Simulation summary

At the PET-MAD-S 1.6+D3(BJ) (machine-learned potential) level, C8H2F4Se4 (C2/m, monoclinic) (P = 4.5 GPa) shows a volume of 14.2 Å³ per atom.